Computed values

formula; space group; system; functional; remark; result
m-hafnium dioxide; -; vacancy on the hafnium sublattice (VHf), spin-polarized, total moment 0 μB at charge state -2 and 1 μB at charge state -3, not the lowest-energy structure but a metastable one at charge state -3; r2SCAN; "one charge is never the lowest (negative U); one vibration describes it poorly; from an extrapolated curve; such barriers missed their lab check, and real ones can be far lower"; height of the crossing point above the initial-state minimum in the configuration coordinate diagram, electron capture at q = -2 0.11 eV
diamond cubic silicon; Fd-3m, no. 227; scandium interstitial defect (Sc(i)), μ_tot(q = +2) = 1 μB, μ_tot(q = +1) = 2 μB; HISS; "the spin is unsure; from an extrapolated curve; such barriers missed their lab check, and real ones can be far lower"; "height of the crossing point above the initial-state minimum in the configuration coordinate diagram, electron capture at q = +2 1.41 eV; height of the crossing point above the initial-state minimum in the configuration coordinate diagram, hole capture at q = +1 2.35 eV"
α-quartz silicon dioxide; P3_221, no. 154; germanium atom occupying a silicon lattice site (GeSi), μ_tot(q = 0) = 0 μB, μ_tot(q = -1) = 1 μB; HSE06; "the same atoms are lower as another defect; one vibration describes it poorly; from an extrapolated curve; such barriers missed their lab check, and real ones can be far lower"; "height of the crossing point above the initial-state minimum in the configuration coordinate diagram, electron capture at q = 0 0.42 eV; Marcus activation energy for electron capture by the defect in charge state 0 0.37 eV; Eb (Marcus), hole capture, q = -1 2.17 eV"
β-Si3N4; P63/m; P on Si's site, net spin 1 μB at charge -2 and 0 μB at charge -3; HSE06; "it has rearranged away from the named sites; one charge is never the lowest (negative U); such barriers missed their lab check, and real ones can be far lower"; "height of the crossing point above the initial-state minimum in the configuration coordinate diagram, electron capture at q = -2 0.01 eV; Marcus activation energy for electron capture by the defect in charge state -2 0.01 eV; Eb (Marcus), hole capture, q = -3 2.14 eV"
beta-gallia; -; platinum atom occupying a gallium lattice site (PtGa), gallium site having 6 oxygen neighbours, mean distance 2.00 Å, excess of spin-up over spin-down worth 0 μB at charge +1 and 1 μB at charge 0; HSE06; such barriers missed their lab check, and real ones can be far lower; height of the crossing point above the initial-state minimum in the configuration coordinate diagram, electron capture at q = +1 0.12 eV
4H-silicon carbide; -; hydrogen-nitrogen pair (H(i)–N(C)), at the k site of C, total magnetic moment 0 μ_B for q = +2 and 1 μ_B for q = +1; HSE06; "a lower electronic state was found; it has rearranged away from the named sites; one charge is never the lowest (negative U); the pair isn't bound at some charges; one vibration describes it poorly; such barriers missed their lab check, and real ones can be far lower"; height of the crossing point above the initial-state minimum in the configuration coordinate diagram, hole capture at q = +1 0.15 eV
wurtzite GaN; P63mc; As on N's site next to a vacancy of Ga, net spin 0 μB at charge -1 and 1 μB at charge -2; r2SCAN; "the same atoms are lower as another defect; one charge is never the lowest (negative U); such barriers missed their lab check, and real ones can be far lower"; "height of the crossing point above the initial-state minimum in the configuration coordinate diagram, electron capture at q = -1 0.01 eV; Marcus activation energy for electron capture by the defect in charge state -1 0.01 eV; height of the crossing point above the initial-state minimum in the configuration coordinate diagram, hole capture at q = -2 1.80 eV; Eb (Marcus), hole capture, q = -2 1.06 eV"
monoclinic InGaZnO4 (IGZO); P2/m, no. 10; vacancy-gallium pair (VO–GaZn), ordered-cation model, O site with local environment In×3, Zn×1, mean 2.12 Å, N↑ − N↓ equivalent to 0 μB at q = +3 and 1 μB at q = +2; DD-r²SCAN; "one charge is never the lowest (negative U); the pair isn't bound at some charges; such barriers missed their lab check, and real ones can be far lower"; height of the crossing point above the initial-state minimum in the configuration coordinate diagram, hole capture at q = +2 0.98 eV
zinc blende SiGe; F-43m, no. 216; selenium atom occupying a silicon lattice site (SeSi), ordered compound, not a random alloy, M_tot(q = +1) = 1 μB, M_tot(q = 0) = 0 μB; HSE06; "from an extrapolated curve; such barriers missed their lab check, and real ones can be far lower"; height of the crossing point above the initial-state minimum in the configuration coordinate diagram, electron capture at q = +1 0.98 eV
zinc blende indium(III) phosphide; F-43m, no. 216; gallium atom occupying a phosphorus lattice site (GaP), μ_tot(q = -1) = 1 μB, μ_tot(q = -2) = 0 μB; HISS; "from an extrapolated curve; such barriers missed their lab check, and real ones can be far lower"; height of the crossing point above the initial-state minimum in the configuration coordinate diagram, hole capture at q = -2 1.33 eV
sapphire (aluminium oxide); -; rhodium atom occupying an aluminum lattice site (RhAl), μ_tot(q = +2) = 2 μB, μ_tot(q = +1) = 1 μB; DD-r²SCAN; "from an extrapolated curve; such barriers missed their lab check, and real ones can be far lower"; height of the crossing point above the initial-state minimum in the configuration coordinate diagram, hole capture at q = +1 0.00 eV